Within hybrid DFT (HSE06), tetragonal Ti5V3 in P4/mmm is found to have an electronic density of states near the Fermi level (within about 0.2 eV) of 1.446 states/eV per atom.